[SevenNet-l3i5 (machine-learned potential)] GaAl3As4 (P-3m1): formation enthalpy = -0.21 eV per atom
[DFT-PBEsol] ordered Ba0.75Ca0.25ZnGe (C2/m): formation enthalpy = -0.51 eV per atom
[DFT-HSE06] Ti3W3Au2 (R32) (remark: doubtful: it includes the strain energy of another functional's geometry): formation enthalpy = -0.02 eV per atom
[DFT-PBEsol] TiIrMgAl (F-43m): formation enthalpy = -0.64 eV per atom
[DFT-PBEsol] ScNbRh4 (F-43m): formation enthalpy = -0.40 eV per atom
[DFT-HSE06] Mo2BGe (P6_3/mmc) (remark: doubtful: it includes the strain energy of another functional's geometry): formation enthalpy = -0.26 eV per atom
[DFT (LDA)] y-YPS (remark: doubtful: it includes the strain energy of another functional's geometry): formation enthalpy = -3.54 eV per atom
[DFT-PBEsol] Zr2Ti2PbSb (I4mm): formation enthalpy = -0.46 eV per atom
[MACE-MPA-0 (machine-learned potential)] YZnAsO (P4/nmm): formation enthalpy = -1.87 eV per atom
[DFT (LDA)] Sc3Zn4Si2 (P-62m): formation enthalpy = -0.64 eV per atom
[RPA@r2SCAN] YAl2GaN4 (Pm): formation enthalpy = -1.20 eV per atom
[SevenNet-l3i5 (machine-learned potential)] GeSe2O6 (P2_1/c): formation enthalpy = -1.04 eV per atom
[optB88-vdW] La2AgP2O (C2/m) (remark: doubtful: it includes the strain energy of another functional's geometry): formation enthalpy = -1.83 eV per atom
[DFT (LDA)] ordered Y2Si1.5Ge0.5O7 (Pm) (remark: doubtful: it includes the strain energy of another functional's geometry): formation enthalpy = -3.38 eV per atom
[PET-OMat-S (machine-learned potential)] TaPdCu4 (F-43m): formation enthalpy = -0.10 eV per atom
[DFT-PBEsol] YPd6Zn (P4/mmm): formation enthalpy = -0.57 eV per atom